Simulation summary

DFT (r2SCAN) gives the (010) facet of ferruccite (NaBF₄) in No. 63 (terminated by 2 F over NaB) a surface energy of 0.2 J/m². DFT (r2SCAN) gives TiAu (100) in No. 123 (terminated by a half layer of Au over Ti) a surface energy of 1.8 J/m². DFT (r2SCAN) predicts that NdMnB₄ (110) in No. 55 (terminated by NdB over B) has a surface energy of 2.4 J/m². DFT (r2SCAN) gives the (110) facet of enargite (Cu₃AsS₄) (terminated by CuS over CuS and CuS) a surface energy of 0.3 J/m².